Computed values

HSE06 hybrid DFT predicts that threefold vacancy beside Sc in polar HfO2 at Δμ(O) = −3 eV (remark: Fermi level 2 eV below the conduction edge) has a formation energy of 2.59 eV.

HSE06 hybrid DFT gives threefold vacancy beside Sc in ZrO2 at Δμ(O) = −4 eV (remark: Fermi level 2 eV below the conduction edge) a formation energy of 1.25 eV.